Relaxed structures from a DFT study of a free-standing (-201) film of 6 cation layers cut from β (C2/m) Ga2O3; indexed on a 12.2 × 3.0 × 5.8 Å cell, 2×1 cell, with 1 NH3 taken up on each face per 45 Å² cell

They can include metastable forms, forms that only their symmetry keeps from distorting, and reference structures, such as a clean host or a free molecule. Many lattices were held, and may come from another functional. Learned potentials proposed many of the starting structures, and made any amorphous part.

A film (24 Ga, 6 H, 2 N and 36 O atoms), relaxed in r2SCAN+rVV10:
68
Lattice="6.0842 0 0 1.521 7.3714 0 0 0 32" pbc="T T F"
H 1.509 5.094 6.978
H 1.15 3.567 7.429
N 1.715 4.375 7.66
Ga 1.544 4.895 9.418
H 3.037 1.025 9.474
O 6.154 5.945 9.956
O 2.989 5.968 9.954
O 3.045 0.919 10.433
Ga 4.565 5.185 10.387
O 6.085 0.953 10.486
O 1.555 3.401 10.538
O 4.544 3.385 10.514
Ga 2.925 7.351 11.338
Ga 6.202 7.355 11.333
Ga 6.108 2.617 11.364
Ga 3.034 2.634 11.498
O 4.571 6.342 12.094
O 1.595 1.604 12.502
O 4.481 1.606 12.495
O 1.518 6.586 12.463
O 6.079 4.044 12.729
O 3.055 4.091 12.768
Ga 1.511 4.946 13.26
Ga 4.581 4.928 13.335
Ga 1.522 1.503 14.347
Ga 4.551 1.496 14.338
O 6.075 2.34 14.949
O 3.04 2.351 14.973
O 1.514 4.791 15.142
O 3.051 7.18 15.086
O 6.064 7.168 15.056
O 4.564 4.804 15.173
Ga 1.511 6.539 16.103
Ga 4.564 6.545 16.144
Ga 3.031 3.843 16.196
Ga 6.088 3.835 16.193
O 1.517 3.186 17.22
O 4.56 3.209 17.227
O 3.027 5.591 17.19
O 6.093 5.604 17.161
O 3.055 0.655 17.353
O 6.064 0.652 17.353
Ga 1.518 1.487 17.918
Ga 4.559 1.528 17.966
Ga 6.105 5.52 19.023
Ga 3.015 5.472 19.065
O 4.558 6.312 19.6
O 1.52 6.371 19.664
O 1.572 1.354 19.763
O 4.507 1.417 19.819
O 6.11 3.876 19.808
O 2.997 3.87 19.968
Ga 3.051 0.415 20.819
Ga 1.465 3.028 20.756
Ga 4.633 3.137 20.872
Ga 6.085 0.482 20.959
O 2.998 2.191 21.829
O 6.128 2.225 21.754
O 3.074 7.144 21.871
O 6.067 7.141 21.881
O 4.579 4.51 22.177
H 2.883 2.134 22.782
Ga 3.17 5.57 22.788
Ga 5.995 5.555 22.804
O 1.546 4.777 22.985
N 4.582 6.043 24.195
H 4.587 7.009 24.508
H 4.575 5.455 25.022

A film (24 Ga, 6 H, 2 N and 36 O atoms), relaxed in r2SCAN+rVV10:
68
Lattice="6.0842 0 0 1.521 7.3714 0 0 0 32.1" pbc="T T F"
H 1.676 5.137 7.022
H 1.766 3.561 7.448
N 1.346 4.45 7.688
H 3.056 1.014 9.519
Ga 1.538 4.913 9.458
O 3 5.978 9.989
O 6.165 5.963 10.018
Ga 4.577 5.198 10.434
O 3.057 0.927 10.479
O 6.096 0.963 10.53
O 1.571 3.411 10.567
O 4.552 3.397 10.556
Ga 6.121 2.631 11.397
Ga 2.935 7.362 11.38
Ga 6.212 7.369 11.384
Ga 3.043 2.647 11.54
O 4.576 6.352 12.143
O 1.605 1.618 12.543
O 4.488 1.619 12.54
O 1.531 6.601 12.512
O 3.062 4.102 12.811
O 6.091 4.056 12.767
Ga 1.521 4.96 13.308
Ga 4.592 4.934 13.379
Ga 1.529 1.516 14.388
Ga 4.557 1.508 14.383
O 3.046 2.364 15.017
O 6.083 2.354 14.992
O 3.057 7.195 15.134
O 6.071 7.182 15.103
O 1.521 4.804 15.189
O 4.572 4.816 15.218
Ga 6.094 3.847 16.239
Ga 3.038 3.855 16.243
Ga 1.517 6.552 16.151
Ga 4.57 6.558 16.188
O 3.033 5.604 17.238
O 6.098 5.617 17.208
O 1.523 3.199 17.266
O 4.567 3.219 17.273
O 3.062 0.667 17.401
O 6.071 0.665 17.402
Ga 1.525 1.499 17.966
Ga 4.565 1.539 18.017
Ga 3.018 5.488 19.114
Ga 6.107 5.535 19.071
O 4.561 6.328 19.648
O 1.521 6.387 19.712
O 1.576 1.369 19.812
O 4.511 1.433 19.87
O 6.112 3.893 19.86
O 3 3.887 20.02
Ga 1.468 3.042 20.802
Ga 3.054 0.43 20.87
Ga 4.636 3.155 20.927
Ga 6.087 0.498 21.01
O 6.132 2.241 21.804
O 3 2.207 21.88
O 3.076 7.16 21.92
O 6.069 7.158 21.933
O 4.582 4.528 22.233
H 2.884 2.153 22.832
Ga 3.172 5.588 22.842
Ga 5.996 5.574 22.862
O 1.547 4.799 23.051
N 4.582 6.066 24.248
H 4.588 7.032 24.559
H 4.575 5.48 25.078
